Simulation summary

Q: What does r2SCAN give for a S_O center in C-type yttrium sesquioxide?
A: The Bader charge of the S atom in charge state +6 is 2.54 e, the Bader charge of the S atom in charge state +4 is 0.95 e, the Bader charge of the S atom in charge state +2 is -0.33 e and the Bader charge of the S atom in charge state 0 is -1.35 e.